Q: What does r2SCAN meta-GGA give for an O atom (bonded to 1 In, 1 Ga and 1 Zn; 3.47 Å from the defect) at interstitial H (charge -1; as a hydroxyl; nearest metals Ga at 2.4 Å, Ga at 2.5 Å, Zn at 2.5 Å, Ga at 2.6 Å and In at 2.7 Å) in a-InGaZnO4 obtained at a quenching rate of 3 K ps⁻¹ (remark: not checked against measurements; a learned potential made the glass; metals trap two of the electrons, and in HSE06 such forms are almost never as stable as charge +1; includes a lasting rearrangement of the glass; without the cell's charged background, about 0.2 eV higher per unit of positive charge; with the core hole its sign may differ)?
A: The ΔE_B(O 1s, initial state) with respect to the pristine-film O average is -0.21 eV and the change in the atom's initial-state O 1s binding energy on introducing the defect is 0.05 eV.